Calculated properties

Calculations on Sn3GeS8 in P1 with r2SCAN yield a mean interatomic distance between germanium and its 4 nearest neighbouring atoms of 2.225 Å.